Computed values

With rev-vdW-DF2, we obtain for AlI2 on the Al/Co-terminated (110) surface of CoAl (remark: a bond is so stretched that an adsorbate may be little more than its pieces; some starts fell apart, so it may be short-lived) a shortest adsorbate-to-substrate Al–Co bond distance of 2.23 Å, a minimum Al(ads)-Al(surf) bond distance of 2.81 Å, a shortest adsorbate-to-substrate I–Co bond distance of 2.56 Å, a shortest adsorbate-to-substrate I–Al bond distance of 3.04 Å and an Al–I bond length in the adsorbate of 2.49 Å.